DFT results

SrGeTa$_{2}$O$_{8}$ (space group C2/m, monoclinic) / PBEsol+U (remark: doubtful) / hole effective mass (harmonic mean over directions) 1.998 mₑ
Na2CdCl2Br2 (space group I4/mmm) / PBEsol / hole effective mass (harmonic mean over directions) 1.475 mₑ
BiAsSe$_{3}$ (space group R3m, rhombohedral) / r2SCAN+D3(BJ) / hole effective mass (harmonic mean over directions) 0.722 mₑ
CsPdO6Cl (space group P312) / LDA (remark: doubtful) / hole effective mass (harmonic mean over directions) 5.165 mₑ